{"formula": "low-cristobalite SiO2(101) (single-silanol coverage: 4.9 nm⁻²)", "case": "band of the O-H stretch of OH bonded to Hf and Si (one mode per cell) at the reacting site before the step O-Hf(OMe)3* → O-HfH(OMe)2* + H2C=O (earlier: Hf(OMe)4 monomer binds at O-H and loses OMe as MeOH), 1.6 nm² per periodic cell", "xc": "DFT-PBEsol", "remark": "not checked against measurements", "IR band intensity per simulation cell (electric field along the surface normal) [km/mol]": 43}
{"formula": "otherwise H-covered Si(110)", "case": "band of the Si-H stretch of SiH bonded to Ge and two Si (one mode per cell) beside the reacting site before the step SiHCl3(g) → SiHCl2* + Cl* (at two bonded surface atoms (bare Ge and bare Ge)), 1.3 nm² cell", "xc": "DFT-PBEsol", "remark": "not checked against measurements", "IR band intensity per simulation cell (electric field along the surface normal) [km/mol]": 8.6}
{"formula": "amorphous InGaZnO4 with 6.9 OH/nm²", "case": "band of the bend of OH bonded to Ga and Mo (the higher in wavenumber of 2 such; one mode per cell) at the reacting site after the step O-H* + MoO2Cl2 → O-MoO2Cl* + HCl, 1.2 nm² per periodic cell", "xc": "r2SCAN+rVV10", "remark": "not checked against measurements; one small patch, and a learned potential made the glass; the product may have lower forms", "IR band intensity per simulation cell (electric field along the surface normal) [km/mol]": 14}
{"formula": "bare β-Si3N4(0001)", "case": "band of the antisymmetric C-H stretch of CH3 bonded to Si (the lower in wavenumber of 2 such; one mode per cell) at the reacting site after the step SiMe3(NMe2) → SiMe3* + NMe2*, 1.5 nm² cell", "xc": "DFT-PBEsol", "remark": "not checked against measurements; the product may have lower forms", "IR band intensity per simulation cell (electric field along the surface normal) [km/mol]": 3.0}
{"formula": "pristine Ru(0001)", "case": "band of the antisymmetric deformation of CH3 bonded to Pt (6 modes per cell) at the reacting site after the step Pt(MeCp)Me3 → C9H15Pt* + H* (Pt(MeCp)Me3 dissociates at a C-H bond of the ring's methyl), 1.0 nm² per periodic cell", "xc": "r2SCAN+rVV10", "remark": "not checked against measurements; the product may have lower forms", "IR band intensity per simulation cell (electric field along the surface normal) [km/mol]": 6.9}